Simulation summary

We ran rev-vdW-DF2 on Ca4Tl4S4Br3Cl in R3m and found that its hole effective mass mh* harmonically averaged over directions is 0.569 m₀ and its formation energy referenced to the R3m phases of CaTlSCl and CaTlSBr is 0.503 meV/atom.
We ran rVV10 on a sheet of WMoS3Se in Pmn21 (1 layer) (remark: doubtful) and found that its hole effective mass mh* harmonically averaged over directions is 0.537 m₀.